DFT results

Crystal  System  Functional  Remark  Result
dissociation of adsorbed CH3CH2I into C2H5* and I* on Rh(111) bearing 1.3 hexafluoroacetylacetonate per nm²  1.57 nm² cell, hfac: hexafluoroacetylacetonate  RPBE//rev-vdW-DF2  any barrier to entering the layer is left out; further bonds break past the saddle  energy of the transition state relative to the gas-phase reactant -0.10 eV
the reaction CH3CH2OH* → CH3CHOH* + H* on Mo(110) precovered with 1.7 C6H6 per nm²  1.75 nm² cell  RPBE//rev-vdW-DF2  any barrier to entering the layer is left out  energy of the transition state relative to the gas-phase reactant 1.11 eV
dissociation of adsorbed SiH3Cl into adsorbed SiH3 and Cl on F-covered, Si-terminated tetragonal MoSi2(112) (16.9 F nm⁻²)  1.24 nm² cell  r2SCAN+rVV10//rev-vdW-DF2  the same calculation in rev-vdW-DF2 missed its lab check on clean surfaces' barriers; the layer has a lower arrangement that the search missed; the surface itself rearranges; may include a further rebuilding of the surface  energy of the transition state relative to the gas-phase reactant 2.44 eV; energy of the transition state less that on the clean surface, both relative to the gas 2.38 eV
surface reaction HCOOH(ads) → HCO(ads) + OH(ads) on CO-covered Ru(0001) (5.9 CO per nm²)  1.02 nm² cell  optB88-vdW//rev-vdW-DF2  the same calculation in rev-vdW-DF2 missed its lab check on clean surfaces' barriers; any barrier to entering the layer is left out  energy of the transition state relative to the gas-phase reactant -0.50 eV
acac loss from adsorbed Zn(C2H5)(acac), giving Zn(C2H5)* + acac*, on Pt(111)  acac: acetylacetonate  rev-vdW-DF2  this method missed its lab check  energy of the transition state relative to the gas-phase reactant -1.83 eV
the reaction SiH3CH3* → SiH2CH3* + H* on Si-terminated IrSi(011) (axes b < a < c) precovered with 2.5 CH2CHCH2 per nm²  1.57 nm² cell  optB88-vdW//rev-vdW-DF2  the same calculation in rev-vdW-DF2 missed its lab check on clean surfaces' barriers; any barrier to entering the layer is left out  energy of the transition state relative to the gas-phase reactant -0.07 eV
bond scission in SiI2* yielding SiI* + I* on Si-terminated NbSi2(10-12) after adsorption of an additional 15.6 Si atoms nm⁻²  1.53 nm² cell  r2SCAN+rVV10//rev-vdW-DF2  the same calculation in rev-vdW-DF2 missed its lab check on clean surfaces' barriers; the layer has a lower arrangement that the search missed; the surface itself rearranges; the layer is metastable  energy of the transition state relative to the gas-phase reactant -2.78 eV
the reaction Ni(CH2CHCH2)2* → Ni(CH2CHCH2)(CH2CHCH)* + H* on Ni-terminated δ-Ni2Si(100) (axes b < a < c) precovered with 4.8 I per nm²  1.05 nm² cell  r2SCAN+rVV10//rev-vdW-DF2  the same calculation in rev-vdW-DF2 missed its lab check on clean surfaces' barriers  energy of the transition state relative to the gas-phase reactant -0.46 eV
reaction SiH3CH3* → CH3* + SiH3* on Si-terminated PtSi(011) (axes b < a < c) precovered with 17.7 Pt per nm²  1.58 nm² cell  rev-vdW-DF2  this method missed its lab check on clean surfaces' barriers; only an estimate, as no saddle converged  energy of the transition state relative to the gas-phase reactant 0.17 eV
SiHCl3* → SiCl3* + H* on Si-terminated C54-TiSi2(111) with 10.3 Cl/nm² preadsorbed  1.36 nm² cell  r2SCAN+rVV10//rev-vdW-DF2  the same calculation in rev-vdW-DF2 missed its lab check on clean surfaces' barriers; the layer has a lower arrangement that the search missed; the barrier may be too high, as the path starts above the reactants' lowest state; the surface itself rearranges; counts from the reactant's rearranged layer; the top may be too high, as its layer is in a higher form than the reactant's; may include a further rebuilding of the surface; a lower path, on which other bonds change too, may exist  energy of the transition state relative to the gas-phase reactant 1.54 eV
reaction TiCpCl3* → TiCl3* + (Cp)* on Al-terminated γ-TiAl(110) precovered with 7.3 CH3 per nm²  1.37 nm² cell  rev-vdW-DF2  this method missed its lab check on clean surfaces' barriers; the saddle has no imaginary mode on a rigid slab; the surface itself rearranges; the program warned about an electronic state; counts from the reactant's rearranged layer; a lower path may have been missed; DFT didn't follow the whole path  energy of the transition state relative to the gas-phase reactant 0.76 eV
reaction Ni(CH2CHCH2)(Cp)* → Ni(Cp)* + CH2CHCH2* on Ni/Si-terminated NiSi(111) precovered with 4.3 I per nm²  1.16 nm² cell  optB88-vdW//rev-vdW-DF2  the same calculation in rev-vdW-DF2 missed its lab check on clean surfaces' barriers; the layer rearranges into a higher form than its reference, and a lower one may exist; any barrier to entering the layer is left out  energy of the transition state relative to the gas-phase reactant 0.06 eV
surface reaction SiH2I2(ads) → SiH2I(ads) + I(ads) on CoSi(100) (Co/Si termination, Co precoverage 20.5 nm⁻²)  1.17 nm² cell  optB88-vdW//rev-vdW-DF2  the same calculation in rev-vdW-DF2 missed its lab check on clean surfaces' barriers; further bonds break past the saddle  energy of the transition state relative to the gas-phase reactant -1.37 eV
reaction Si2H6* → 2 SiH3* on Ru/Si-terminated CsCl-type RuSi(110) precovered with 7.2 Cl per nm²  0.97 nm² cell  optB88-vdW//rev-vdW-DF2  the same calculation in rev-vdW-DF2 missed its lab check on clean surfaces' barriers; the surface itself rearranges; the layer rearranges into a higher form than its reference, and a lower one may exist; any barrier to entering the layer is left out  energy of the transition state relative to the gas-phase reactant -0.99 eV
dissociation of adsorbed SiH4 into adsorbed SiH3 and H on W-covered, Si-terminated tetragonal WSi2(112) (18.5 W nm⁻²)  1.24 nm² cell  r2SCAN+rVV10//rev-vdW-DF2  the same calculation in rev-vdW-DF2 missed its lab check on clean surfaces' barriers; the surface itself rearranges; the layer rearranges into a higher form than its reference, and a lower one may exist; the layer is metastable; only an estimate, as no saddle converged  energy of the transition state relative to the gas-phase reactant -2.70 eV
reaction SiH3N(CH3)2* → N(CH3)2* + SiH3* on Si-terminated MnP-type RhSi(011) (axes b < a < c) precovered with 3.8 N(CH3)2 per nm²  1.58 nm² cell  r2SCAN+rVV10//rev-vdW-DF2  the same calculation in rev-vdW-DF2 missed its lab check on clean surfaces' barriers; the layer rearranges into a higher form than its reference, and a lower one may exist; any barrier to entering the layer is left out; only an estimate, as no saddle converged  energy of the transition state relative to the gas-phase reactant -0.33 eV
the reaction Al(CH3CH(CH2)CH3)3* → Al(CH3CH(CH2)CH3)2* + CH3CH(CH2)CH3* on Al-terminated RuAl(100) precovered with 1.2 dmbd per nm²  1.61 nm² cell, dmbd: 2,3-dimethylbutadiene  r2SCAN+rVV10//rev-vdW-DF2  the same calculation in rev-vdW-DF2 missed its lab check on clean surfaces' barriers; any barrier to entering the layer is left out  energy of the transition state relative to the gas-phase reactant -0.01 eV
elementary step CoH(PF3)4* + * → CoH(PF3)3* + PF3* on Co(0001)  -  RPBE//rev-vdW-DF2  it probably has a faster way to split; the saddle is mainly another motion than the bond's breaking  energy of the transition state relative to the gas-phase reactant 1.36 eV
dissociation of adsorbed Si3H8 into SiH3SiH2SiH2* and H* on Si-terminated NiSi2(111) bearing 1.7 PF3 per nm²  1.15 nm² cell  RPBE//rev-vdW-DF2  only an estimate, as no saddle converged  energy of the transition state relative to the gas-phase reactant 0.99 eV
cleavage of H from cyclo[CH2CH2CH2CH2CH2CH2CH2CH2]*, yielding cyclo[CH2CH2CH2CH2CH2CH2CH2CH]* and H*, on the (101) facet of Al/Cu-terminated θ-CuAl2  -  RPBE//rev-vdW-DF2  -  energy of the transition state relative to the gas-phase reactant 2.15 eV
reaction SiH2Cl2* → SiH2Cl* + Cl* on Si-terminated CoSi2(111) precovered with 9.0 Cl per nm²  1.12 nm² cell  r2SCAN+rVV10//rev-vdW-DF2  the same calculation in rev-vdW-DF2 missed its lab check on clean surfaces' barriers; the barrier may be too high, as the path starts above the reactants' lowest state; may include a further rebuilding of the surface  energy of the transition state relative to the gas-phase reactant 3.02 eV
*AlH(CH3)2 → *AlH(CH3) + *CH3 on NiAl(110) (Al/Ni-terminated, Ni precoverage 22.4 nm⁻²)  0.94 nm² cell  optB88-vdW//rev-vdW-DF2  the same calculation in rev-vdW-DF2 missed its lab check on clean surfaces' barriers; the surface itself rearranges  energy of the transition state relative to the gas-phase reactant -2.43 eV; energy of the transition state less that on the clean surface, both relative to the gas -1.14 eV
SiI3N(CH3)2(ads) → N(CH3)2(ads) + SiI3(ads) on Mo5Si3(110) with Si termination  -  RPBE//rev-vdW-DF2  the path may rise further; only an estimate, as no saddle converged  energy of the transition state relative to the gas-phase reactant 0.41 eV
SiH3CH3* dissociation into SiH2CH3* and H* on Si-terminated Mo3Si(110) with 11.1 preadsorbed C atoms per nm²  1.35 nm² cell  rev-vdW-DF2  this method missed its lab check on clean surfaces' barriers; the layer has a lower arrangement that the search missed; the surface itself rearranges; counts from the reactant's rearranged layer; may include a further rebuilding of the surface; any barrier to entering the layer is left out  energy of the transition state relative to the gas-phase reactant 0.09 eV